Computed values

cubic InN, (110)-oriented surface, slab thickness = 5.3 Å; revPBE+D3(BJ); ionization potential 4.98 eV
Li2HCl in No. 166, (11-20)-oriented surface, slab thickness = 5.0 Å; r2SCAN meta-GGA; ionization potential 5.35 eV
TaAs in No. 109, (100)-oriented surface, slab thickness = 3.4 Å; DFT-LDA; ionization potential 5.18 eV
SiO2, (001) film, around 9 angstroms thick, outermost oxygen swapped out for sulfur; r2SCAN meta-GGA; ionization potential 7.38 eV
Sb4Se3Te3 in No. 12, (010)-oriented surface, slab thickness = 8.3 Å; WC; ionization potential 4.74 eV
Al2B2As3Sb in Cm, (010) surface, 3.7 Å film; GGA-PBEsol; ionization potential 5.27 eV
BeCdHgSe3 in No. 156, (11-20)-oriented surface, slab thickness = 6.1 Å; r2SCAN meta-GGA; ionization potential 5.94 eV
GeSi4C in No. 156, (11-20)-oriented surface, slab thickness = 3.6 Å; GGA-PBEsol; ionization potential 4.98 eV